DFT results

The 189Os Mössbauer spectrum of RbOsO4F (C2/m) was studied in r²SCAN, where its Os Mössbauer isomer shift with respect to the ¹⁸⁹Ir source equals -3.41 mm/s. Within r²SCAN, KTl2Cu2F7 (I4/mmm) is found to have a formation energy per atom of -2.09 eV per atom. PtAlTaO6 (P42nm) was studied in r²SCAN, where its mean atoms-in-molecules (AIM) basin volume for Pt equals 12.3 Å3, its mean atoms-in-molecules (AIM) basin volume for Al equals 3.2 Å3, its mean atoms-in-molecules (AIM) basin volume for Ta equals 8.9 Å3 and its mean atoms-in-molecules (AIM) basin volume for O equals 11.7 Å3. Rb2LaUSe4 (P2/m) was studied in r²SCAN+rVV10, where its magnitude of the spin contribution to the uranium magnetic moment in the presence of SOC equals 2.56 μ_B.